Calculated properties

crystal, symmetry, method, result
PbAs2O6, "P-31m, trigonal", r²SCAN, average Bader volume of Pb 22.0 Å3; average Bader volume of As 6.0 Å3; average Bader volume of O 13.4 Å3
CoCrSe4, P2/m, r²SCAN+rVV10, average Bader volume of Co 10.2 Å3; average Bader volume of Cr 10.1 Å3; average Bader volume of Se 23.5 Å3
CaBiO3, "R3, rhombohedral", r²SCAN, average Bader volume of Ca 12.2 Å3; average Bader volume of Bi 16.2 Å3; average Bader volume of O 15.2 Å3
Sr3LaMn2Ti2O12, R-3m, r²SCAN+U, average Bader volume of Sr 15.4 Å3; average Bader volume of La 17.4 Å3; average Bader volume of Mn 6.8 Å3; average Bader volume of Ti 6.6 Å3; average Bader volume of O 12.0 Å3
BaCaZn4, "Immm, orthorhombic", r²SCAN, average Bader volume of Ba 27.9 Å3; average Bader volume of Ca 16.1 Å3; average Bader volume of Zn 26.4 Å3
YHfB4, "P6/mmm, hexagonal", r²SCAN, average Bader volume of Y 13.5 Å3; average Bader volume of Hf 11.4 Å3; average Bader volume of B 10.1 Å3
HgSbF6, "P4_2/mcm, tetragonal", r²SCAN, average Bader volume of Hg 26.8 Å3; average Bader volume of Sb 8.3 Å3; average Bader volume of F 15.7 Å3
SmMo2SbO9, "C2/c, monoclinic", r²SCAN, average Bader volume of Sm 14.9 Å3; average Bader volume of Mo 11.1 Å3; average Bader volume of Sb 22.8 Å3; average Bader volume of O 16.5 Å3
Ba4MgSn3O12, Im-3m, r²SCAN, average Bader volume of Ba 21.9 Å3; average Bader volume of Mg 4.7 Å3; average Bader volume of Sn 9.5 Å3; average Bader volume of O 13.6 Å3
Sr2Cu3Si2, C2/m, r²SCAN, average Bader volume of Sr 19.9 Å3; average Bader volume of Cu 18.1 Å3; average Bader volume of Si 21.3 Å3
ScMgNi10, "Pmmm, orthorhombic", r²SCAN, average Bader volume of Sc 10.7 Å3; average Bader volume of Mg 5.9 Å3; average Bader volume of Ni 13.3 Å3
ScVPt2Sn2, "Pmn2_1, orthorhombic", r²SCAN, average Bader volume of Sc 11.2 Å3; average Bader volume of V 12.0 Å3; average Bader volume of Pt 26.9 Å3; average Bader volume of Sn 22.3 Å3
Er6Ni2Ga, "Immm, orthorhombic", r²SCAN, average Bader volume of Er 21.4 Å3; average Bader volume of Ni 23.9 Å3; average Bader volume of Ga 34.6 Å3
Ba7Br2Cl12, P-6, r²SCAN+rVV10, average Bader volume of Ba 26.3 Å3; average Bader volume of Br 44.6 Å3; average Bader volume of Cl 30.0 Å3
Rh2RuIrSe8, P2/m, r²SCAN, average Bader volume of Rh 15.9 Å3; average Bader volume of Ru 15.6 Å3; average Bader volume of Ir 17.8 Å3; average Bader volume of Se 20.6 Å3
cubic Laves phase EuPd2, -, r²SCAN, average Bader volume of Eu 18.8 Å3; average Bader volume of Pd 19.8 Å3
EuPdGe, "P2_1/c, monoclinic", r²SCAN, average Bader volume of Eu 20.4 Å3; average Bader volume of Pd 23.2 Å3; average Bader volume of Ge 22.2 Å3
CsTlVS3, P-1, r²SCAN+rVV10, average Bader volume of Cs 37.0 Å3; average Bader volume of Tl 32.1 Å3; average Bader volume of V 10.3 Å3; average Bader volume of S 32.7 Å3
NaLiCaCl4, Imma, r²SCAN+rVV10, average Bader volume of Na 8.8 Å3; average Bader volume of Li 3.9 Å3; average Bader volume of Ca 12.9 Å3; average Bader volume of Cl 35.2 Å3
ScTiRh, "P4/nmm, tetragonal", r²SCAN, average Bader volume of Sc 14.0 Å3; average Bader volume of Ti 12.4 Å3; average Bader volume of Rh 24.1 Å3
VRhH, "P4/mmm, tetragonal", r²SCAN, average Bader volume of V 9.4 Å3; average Bader volume of Rh 16.1 Å3; average Bader volume of H 3.3 Å3
Sr12Ga6Sn, Im-3, r²SCAN, average Bader volume of Sr 26.4 Å3; average Bader volume of Ga 44.6 Å3; average Bader volume of Sn 77.5 Å3
HfTa3Mn4, "P4/mmm, tetragonal", r²SCAN, average Bader volume of Hf 13.8 Å3; average Bader volume of Ta 14.7 Å3; average Bader volume of Mn 14.4 Å3
Mn2TiSb, Fm-3m, r²SCAN, average Bader volume of Mn 14.2 Å3; average Bader volume of Ti 12.0 Å3; average Bader volume of Sb 23.9 Å3